Calculated properties

Crystal; System; Functional; Remark; Result
amorphous 3:1:2 indium-gallium-zinc oxide; "Ga atom (bonded to 4 O; 3.87 Å from the defect) at interstitial H (charge -1; as H on metal; nearest metals Zn at 1.6 Å, Zn at 1.8 Å, Zn at 3.0 Å, Zn at 3.6 Å and Ga at 3.7 Å)"; DFT-r2SCAN; "not checked against measurements; a learned potential made the glass; usually not the lowest form at this charge; includes a lasting rearrangement of the glass; without the cell's charged background, about 0.2 eV higher per unit of positive charge; with the core hole its sign may differ"; "Ga 1s binding energy shift in the initial-state approximation, relative to the Ga mean in the pristine film 0.12 eV; Ga 1s binding energy shift in the initial-state approximation, relative to the same atom without the defect 0.10 eV"
corundum (aluminium oxide); Hf-Mg pair (Hf(Al)–Mg(Al)), charge -1, spin 1/2, about C3 symmetry, nucleus: Al with 6 O at 1.82 to 2.00 Å, 2.9 Å from the atom with the most spin, mean of 3 alike; DD-PBE0 on HSE06 geometries; the isotropic part lacks core polarization; "²⁷Al Fermi contact coupling A_iso 11.4 MHz; ²⁷Al dipolar hyperfine coupling b (A_∥ = a_iso + 2b) 0.49 MHz"
amorphous gallium zinc oxide with an atomic Ga:Zn ratio of 5:1; O atom (bonded to 3 Ga at 1.82 to 2.07 Å), defect-free, quenched sample 4; r²SCAN with semicore states; "such values missed their lab check; a learned potential made the glass"; ¹⁷O quadrupole coupling constant (C_Q) 5.76 MHz
amorphous MgSiO3; reaction Mg-O + H2 → Mg-H + H-O of one molecule with one Mg-O bond, mean over 3 typical bonds; rev-vdW-DF2 on r²SCAN+rVV10 geometries; "barely checked against measurements; a learned potential made the glass; probably about 0.2 eV too low, to judge by coupled cluster on molecules; the search is unsure in glasses with a metal; many such bonds gave no path; at some sites the attacked bond doesn't fully break; at some sites a higher saddle may lie on the way"; energy of the transition state with respect to the separated reactants (free molecule and glass) 2.31 eV